Simulation summary

the protolytic elimination of CH4 from SiHCl(CH3)2 + H2 to form SiH2ClCH3 in the gas phase was studied in ωB97X-D3(BJ), where its Si-H distance (new bond in the first product) equals 1.48 Å, its Si-H Mayer bond order (new bond in the first product) equals 0.95, its Hirshfeld charge on the Si in the first product equals 0.35 e, its H-C distance (new bond in the second product) equals 1.10 Å and its H-C Mayer bond order (new bond in the second product) equals 1.00.

SiH(CH3)2(N(CH3)2) + SiH4 → SiH2(CH3)(N(CH3)2) + SiH3CH3 (gas phase, ligand exchange) was studied in ωB97X-D3(BJ), where its Si-H distance (new bond in the first product) equals 1.49 Å, its Si-H Mayer bond order (new bond in the first product) equals 0.95, its Hirshfeld charge on the Si in the first product equals 0.36 e, its Si-C distance (new bond in the second product) equals 1.87 Å, its Si-C Mayer bond order (new bond in the second product) equals 1.10 and its Hirshfeld charge on the Si in the second product equals 0.31 e.

Within B3LYP-D4/C-PCM, the transition state in the aqueous oxidation of the Si-H bond of Si(SiH3)3-H (a cluster model of silicon) by HO2⁻ (6 further explicit waters, etchant at 1 mol/L, one-step oxidation; at this point: Si-O forms, H-O forms, Si-H breaks and O-O breaks) is found to have a Si-H distance (bond to the leaving group) of 1.581 Å, a magnitude of the imaginary frequency of 662 cm-1, a Si-O distance (forming bond) of 1.815 Å and an angle between the forming bond and the bond to the leaving group of 59 degrees.